DFT results

[r2SCAN+rVV10] bare Ru(0001), reaction Hf(NMe2)4 → C8H23HfN4* + H* (by C-H scission; Hf(NMe2)4 = tetrakis(dimethylamido)hafnium) at a full inhibitor layer of 1,2,4-triazole (bound by triazole → C2H3N3*; 3.8 per nm²), 1.57 nm² cell: reacting C-H distance at the transition state = 1.59 Å, reacting H-Ru distance at the transition state = 1.81 Å, reacting C-Ru distance at the transition state = 2.61 Å